Computed values

r²SCAN run on Ga impurity at the Σ5 (210)[001] symmetric tilt grain boundary in face-centered cubic Ag, substitutional at an Ag site 2.5 Å from the GB plane, one solute per 0.75 nm² (remark: this method missed its lab check) finished: segregation energy from a substitutional site in bulk Ag (negative if bound) = -0.29 eV